First-principles data

## Pt4Sc4Sb3Te (111) surface (space group P-43m, no. 215)
r²SCAN results
surface energy: 1.05 J/m2

## calcium pyroniobate (space group Cc, no. 9)
r²SCAN results
electronic permittivity: 4.90
lowest optical vibration at Γ: 50 cm⁻¹
highest vibration at Γ, with the longitudinal shift: 885 cm⁻¹
mean frequency of the polar vibrations: 97 cm⁻¹

## Sn3InMn8S16 (space group Pmmm, no. 47)
r²SCAN results
shear modulus: 37 GPa
Young's modulus: 92 GPa

## Zn3Au2Cu (space group P-3m1, no. 164)
G0W0 from r2SCAN results
lifetime of electrons at 2 eV by G0W0: 21.1 fs
inelastic mean free path of electrons at 2 eV by G0W0: 22.4 nm
inelastic mean free path of electrons at 5 eV by G0W0: 5.3 nm
lifetime of holes at 2 eV by G0W0: 16.1 fs
inelastic mean free path of holes at 2 eV by G0W0: 11.6 nm

## MoV3N4 (space group Fmm2, no. 42)
r²SCAN results
formation energy: -1.15 eV/atom

## AcYSb2Te2 (space group P4mm, no. 99)
r2SCAN+rVV10 results
density: 7.31 g/cm³
energy above competing phases: 42 meV/atom
cohesive energy: 4.50 eV/atom
states at Fermi level: 0.23 per eV per atom

## BeSiSb2 (space group Pmma)
r²SCAN results
formation energy: 0.03 eV/atom

## CaSc3O5 (space group Cmcm)
r²SCAN results
least plasma energy over polarisations: 0.99 eV
ratio of the second-greatest to the greatest of the three principal plasma energies: 0.38
share of sunlight that a flat surface absorbs: 66 %
transmittance of daylight through a film 10 nm thick: 96 %
plasmonic quality −ε1/ε2 at 633 nm: 0.00
reflectance at 633 nm: 28 %

## NaSr3Si4 (space group Pmm2)
r²SCAN results
density: 3.07 g/cm³
energy above competing phases: 18 meV/atom
cohesive energy: 3.57 eV/atom
states at Fermi level: 0.24 per eV per atom

## AlRuMgB6 (space group Pbam, no. 55)
HSE results
computed band gap: 0.00 eV

## ScTi2B4C (space group R-3m), (10-17) surface
r²SCAN results
surface energy: 3.08 J/m2

## MgVS2 (space group R-3m)
r2SCAN+rVV10 results
bulk modulus: 89 GPa

## V3O4 (space group I4/mmm)
r²SCAN results
formation energy: -2.48 eV/atom

## V3CrN4 (space group P-6m2, no. 187)
r²SCAN results
formation energy: -1.15 eV/atom

## Ni4CoV2 (space group C2/m, no. 12)
r2SCAN, with independent particles results
film's extinction coefficient k at 365 nm: 4.03
film's refractive index n at 365 nm: 2.21

## Ga2BeGeN4 (space group Pmn2_1, no. 31)
r²SCAN results
formation energy: -0.69 eV/atom

## AlZnSbTe (11-20) surface (space group R3m, no. 160)
r2SCAN+rVV10 results
surface energy: 0.60 J/m2

## Sb2Te (space group P-3m1, no. 164)
r²SCAN results
root-mean-square Fermi velocity: 13.61 10⁵ m/s
plasma frequency along a: 8.80 eV
plasma frequency along b: 8.80 eV
plasma frequency along c: 9.29 eV

## Bi2AlCs3 (space group C2/m, no. 12)
r2SCAN+rVV10 results
bulk modulus: 11 GPa

## Be3CoCr3B2 (10-11) surface (space group P-62m, no. 189)
GGA-PBEsol results
surface energy: 3.43 J/m2

## CuBe6BTe8 (space group P-42m), temperature: 300
Boltzmann equation in PET-MAD, on a structure that the potential relaxed and DFT didn't results
mean lattice thermal conductivity at 300 K by the Boltzmann equation in a learned potential: 24.13 W/(m K)
lattice thermal conductivity in its best direction at 300 K by the Boltzmann equation in a learned potential: 25.57 W/(m K)
lattice thermal conductivity in its worst direction at 300 K by the Boltzmann equation in a learned potential: 21.25 W/(m K)
ratio of the best direction's lattice thermal conductivity to the worst's at 300 K by the Boltzmann equation in a learned potential: 1.20
mean lattice thermal conductivity with one isotope of each element at 300 K by the Boltzmann equation in a learned potential: 27.37 W/(m K)
mean width of the phonons, as a share of their frequency, at 300 K by the Boltzmann equation in a learned potential: 0.40 %

## ordered Cd0.375Zn0.625Br2 (space group C2, no. 5)
r2SCAN+rVV10 results
volume: 30.1 Å³/atom

## VNbNiO6 (space group C2/m, no. 12)
r²SCAN results
magnetic moment: 0.00 μB/atom

## IrGaSe3 (space group Pnma, no. 62)
r2SCAN+rVV10 results
shear modulus: 20 GPa
Young's modulus: 52 GPa